{"compound": "HfZrO4", "space_group": "P21/m", "system": "(010) surface, 7.1 Å film", "method": "PBEsol", "average nearest-neighbor distance [Å]": 2.008, "slab thickness between the outermost nuclei [Å]": 5.677, "minimum interatomic distance [Å]": 1.982}